DFT results

| formula | symmetry | theory | polycrystalline P-wave velocity [km/s] | S-wave velocity of the polycrystalline material [km/s] | θ$_{D}$ from elastic constants [K] |
|---|---|---|---|---|---|
| GaB$_{3}$SbP$_{3}$ | R3m | MACE-MPA-0 (machine-learned potential) | 6.158 | 3.093 | 417.1 |
| CsSbO3 | Pm-3m | LDA | 6.065 | 3.651 | 503.9 |
| ordered Zr$_{0.75}$Ti$_{0.25}$PdSn | P$\bar{4}$3m | GGA-PBEsol | 5.057 | 2.680 | 325.6 |
| ordered SrSe$_{0.75}$S$_{0.25}$ | Pm$\bar{3}$m | GGA-PBE | 4.371 | 2.590 | 273.5 |
| InGaAlSb2As | C2 | MACE-MPA-0 (machine-learned potential) | 4.028 | 2.179 | 234.0 |
| Na$_{2}$AgIn$_{3}$S$_{6}$ | C2/m | GGA-PBEsol | 4.577 | 2.504 | 305.8 |
| ordered YTa$_{0.5}$Nb$_{0.5}$O$_{4}$ | C2 | GGA-PBE | 5.952 | 3.148 | 450.8 |
| Nowotny–Juza LiZnP | - | PET-MAD-S 1.6 (machine-learned potential) | 6.178 | 3.881 | 510.1 |